DFT (LDA) predicts that tetragonal InGa4As2Sb3 (space group I-4m2, no. 119) has a calculated energy separation between the highest filled and lowest empty states of 0.000 eV.